Computed values

BEEF-vdW run on In6AsP2Sb3 (C2/m) finished: density of states within about 0.4 eV of the Fermi level = 0.502 states/eV per atom
HISS run on GaZnZrHf (F222) finished: density of states within about 0.4 eV of the Fermi level = 0.502 states/eV per atom
BLYP run on L10 PtZn finished: density of states within about 0.4 eV of the Fermi level = 0.210 states/eV per atom
r2SCAN run on La5YSnSiC2 (Immm) finished: density of states within about 0.4 eV of the Fermi level = 0.493 states/eV per atom, highest zone-centre vibration of the computed cell = 429.0 cm⁻¹
AM05+U run on SrCdCu4O6 (Pmm2), +3.6% biaxial strain in the (001) plane finished: density of states within about 0.4 eV of the Fermi level = 0.309 states/eV per atom
LDA run on Ga₂Au₂ScY (C2/m) finished: density of states within about 0.4 eV of the Fermi level = 0.528 states/eV per atom
r2SCAN run on In₂Al₅As₆Bi (R3m) finished: density of states within about 0.4 eV of the Fermi level = 0.105 states/eV per atom
HSE06 run on InAgZr₄ (P2/m) finished: density of states within about 0.4 eV of the Fermi level = 0.630 states/eV per atom
HSE06 run on AlInSc₄ (Amm2) finished: density of states within about 0.4 eV of the Fermi level = 0.873 states/eV per atom
r2SCAN run on TaNb3P3N (Cm) finished: density of states within about 0.4 eV of the Fermi level = 0.180 states/eV per atom, highest zone-centre vibration of the computed cell = 452.5 cm⁻¹, energy of mixing from TaNb3P4 and TaNb3N4 in the Cm structure = 158.4 meV/atom
vdW-DF2 run on HfYB₄ (P6/mmm), periodic 1/1 multilayer finished: density of states within about 0.4 eV of the Fermi level = 0.237 states/eV per atom
r2SCAN run on Pd6In3Mg2Ga (Cmmm) finished: density of states within about 0.4 eV of the Fermi level = 0.363 states/eV per atom